Calculated properties

compound	space group	case	method	remark	total spin moment per cell [μ_B]	maximum spin magnetic moment on a single atom [μ_B]
TiSiC2	P3m1	Sb substituting for Si (site 1 of 2), 1 in 8	HSE	doubtful	0.500	0.056
CdZn5S3Se3	P3m1	Ga substituting for Zn (site 3 of 5), 5% Ga	GGA-PBEsol	doubtful: the moment doesn't fit the electron count, so bands are partly filled on this k-mesh	0.558	0.138
rock-salt SrO	Fm-3m	P substituting for O, 1 in 16	DFT-LDA	-	1	0.450
Sr3HfTi2O9	P-3m1	Bi substituting for Ti, 1 in 4	GGA-PBEsol	-	0.929	0.205